Simulation summary

PBEsol predicts that PtPd3Ga4 in R3 has an average volume per atom of 15 Å3/atom.
HSE06 gives Ag3NbS2Se2 in No. 35 an average volume per atom of 30 Å3/atom.
HSE06 gives Pb2CdSnTe4 in No. 160 (at p = 1 GPa) an average volume per atom of 32 Å3/atom.
MACE-MPA-0 (machine-learned potential) predicts that ErHf2Ga4 in No. 139 has an average volume per atom of 19 Å3/atom.